With r2SCAN+U, we obtain for double perovskite Sr2CoNbO6 (space group Fm-3m, #225) a total magnetic moment per atom of 0.00 μB/atom.

Calculations on hexagonal N4 Si2 W1 (space group P6_3/mmc, #194) with r2SCAN+rVV10 yield a V/N of 10.2 Å³ per atom.

With r2SCAN meta-GGA, we obtain for rhombohedral As1 Hf2 Pd1 Rh1 Sn1 (11-26) (space group R3m, #160) (remark: may be polar) a γ_surf of 1.91 J m-2.

With r2SCAN meta-GGA, we obtain for rhombohedral C3 Hf1 N1 Ti3 (01-18) (space group R3m, #160) a r2SCAN-calculated energy of nondissociative adsorption of NH3 of -1.04 eV.

Calculations on monoclinic As1 Cl1 O4 Sr2 (space group P2_1/c, #14) with derived from a search for surface states (r2SCAN) (remark: may differ on a face or cut of like energy) yield a semilocal E_g(surface)/E_g(bulk) of 99 %.

Calculations on tetragonal Bi3 K8 O24 Pa5 (space group P4/m, #83) with r2SCAN meta-GGA (remark: the crystal is unstable) yield an O2 release energy of 0.90 eV per molecule.

Calculations on cubic F6 Hf1 Mg1 (space group Fm-3m, #225) with HSE06 hybrid DFT yield a computed direct band gap of 9.73 eV.

Calculations on rhombohedral Ba1 F6 Ge1 (space group R-3, #148) with r2SCAN+rVV10 yield a formation energy from the elements of -3.42 eV per atom.

With r2SCAN meta-GGA, we obtain for tetragonal Al2 Co3 Ir3 (104) (space group P4/mmm, #123) a work function φ of 4.98 eV.

With r2SCAN+rVV10, we obtain for rhombohedral B2 O9 W2 (0001) (space group R32, #155) a depth of the valence band maximum below the vacuum level in semilocal DFT of 8.01 eV and a semi-local DFT electron affinity (EA) of 5.64 eV.

Calculations on orthorhombic N3 Ta1 Th1 (space group Cmcm, #63) with r2SCAN meta-GGA yield a total magnetic moment per atom of 0.00 μB/atom.

Calculations on cubic As6 Ir7 Sc4 (111) (space group Im-3m, #229) with r2SCAN meta-GGA yield a r2SCAN E_ad(CH3) of 0.29 eV.

With DFT (PBEsol), we obtain for KLaF4 (space group P-6) a total magnetic moment per atom of 0.00 μB/atom.

Calculations on monoclinic O3 Si1 Yb1 (space group C2/c, #15) with r2SCAN meta-GGA yield a total magnetic moment per atom of 0.00 μB/atom.

With r2SCAN meta-GGA, we obtain for cubic Gd3 O6 Ti1 (space group Ia-3, #206) a V/N of 14.4 Å³ per atom.

With r2SCAN meta-GGA, we obtain for orthorhombic As1 O4 Ta1 (space group Pna2_1, #33) a density ρ of 6.67 g/cm^3, a decomposition energy (negative if stable) of 34 meV/atom and an E_coh per atom of 6.00 eV per atom.